Simulation summary

Compound	System	Functional	Remark	Result
amorphous HfO2 with 6.7 OH/nm²	reaction [C2H5S2]* + HfCl4 → Cl* + [C2H5S2]HfCl3 at a full inhibitor layer of 1,2-ethanedithiol (bound by ethanedithiol + OH* → C2H5S2* + H2O; 3.3 per nm²), 1.19 nm² surface unit cell, gas-phase pressure of 10 Pa	transition-state theory on rev-vdW-DF2//r2SCAN+rVV10	not checked against measurements; one patch of a glass that a learned potential made; the separated products may be too high; with estimated vibrations	Arrhenius activation energy for desorption of the gaseous product at 250 °C 1.00 eV; log10[k_des(product) (s⁻¹)] at 250 °C 10.5
bare TiN(100)	reaction CCTBA → Co2(CO)5(C6H10)* + CO* (CCTBA = dicobalt hexacarbonyl tert-butylacetylene) at a full inhibitor layer of aniline (bound by aniline → C6H6N* + ½ H2; 4.5 per nm²), 1.78 nm² cell, gas at 10 Pa	transition-state theory on optB88-vdW//r2SCAN+rVV10	not checked against measurements; from a constrained structure, not a true saddle; with estimated vibrations	activation energy of the reaction from the adsorbed state, from the local Arrhenius slope at 250 °C 5.17 eV; log10 of the rate constant from the adsorbed state in s⁻¹ at 250 °C -36.9; lg of the reactive collision probability at the surface at 250 °C -49.0
bare Ru(0001) slab	reaction [C4H9S]* + Ru(acac)3 → acac* + [C4H9S]Ru(acac)2 (Ru(acac)3 = tris(acetylacetonato)ruthenium) at a full inhibitor layer of butanethiol (bound by BuSH → C4H9S* + ½ H2; 5.7 per nm²), cell footprint 1.57 nm²	optB88-vdW//r2SCAN+rVV10	not checked against measurements; a surface atom is drawn up, over an unknown barrier; an inhibitor lifts off the surface, over an unknown barrier; includes a rearrangement of the surface; its electronic state is in doubt; the top may be a constrained point on the way into the layer	transition-state energy relative to the separated reactants 6.21 eV
amorphous SiO2 with 4.1 OH/nm²	reaction O-H* + Mo(MeCp)(CO)2(NO) → O-Mo(CO)2(NO)* + MeCpH (Mo(MeCp)(CO)2(NO) = dicarbonyl(methylcyclopentadienyl)(nitrosyl)molybdenum) at a full inhibitor layer of (dimethylamino)trimethylsilane (bound by SiMe3(NMe2) + H* → SiC3H9* + C2H7N; 2.8 per nm²), 1.45 nm² surface unit cell, gas-phase pressure of 10 Pa	transition-state theory on optB88-vdW//r2SCAN+rVV10	not checked against measurements; a higher saddle may lie on the way; a structure isn't fully relaxed; from a constrained structure, not a true saddle; one patch of a glass that a learned potential made; the slab has a lower form; with estimated vibrations	log10 of the rate constant from the adsorbed state in s⁻¹ at 250 °C -21.5
bare W(110)	reaction [C4H9S]* + Mo(NMe2)4 → NMe2* + [C4H9S]Mo(NMe2)3 (Mo(NMe2)4 = tetrakis(dimethylamido)molybdenum) at a full inhibitor layer of butanethiol (bound by BuSH → C4H9S* + ½ H2; 6.1 per nm²), 1.48 nm² cell, gas at 10 Pa	transition-state theory on r2SCAN+rVV10	not checked against measurements; a structure isn't fully relaxed; an inhibitor lifts off the surface, over an unknown barrier; from a constrained structure, not a true saddle; its electronic state is in doubt; the final products' energy is unknown; with estimated vibrations	log10 of net reaction events per site per second at 150 °C, disregarding competing reactions -95.7; log10 of net reaction events per site per second at 250 °C, disregarding competing reactions -78.6; log10 of net reaction events per site per second at 350 °C, disregarding competing reactions -66.9
bare Cu(111) slab	reaction Ir(MeCp)(chd) → Ir(chd)* + MeCp* (Ir(MeCp)(chd) = (1,3-cyclohexadiene)(methylcyclopentadienyl)iridium) at a full inhibitor layer of aniline (bound by aniline → C6H6N* + ½ H2; 5.4 per nm²), 1.48 nm² surface unit cell, gas-phase pressure of 10 Pa	transition-state theory on r2SCAN+rVV10	not checked against measurements; a surface atom is drawn up, over an unknown barrier; from a constrained structure, not a true saddle; with estimated vibrations	log10 of the frequency factor for reaction of the adsorbed molecule in s⁻¹ at 250 °C 13.8; log10 of the rate constant from the adsorbed state in s⁻¹ at 250 °C -21.8